Calculated properties

## Si vacancy with N in place of C beside it near the interface of SiO2 on the polar faces of 4H-SiC, 3.2 Å into the 4H-SiC from its (0001) silicon-face interface with SiO$_{2}$ (interface 1)
HISS results
remark: one site in one model; the defect moves or rebonds away from this site; not checked against measurements
passivation reaction energy (negative if exothermic) exchanging atoms with N2 molecules and graphite (Fermi level at mid-gap of 4H-SiC): -2.84 eV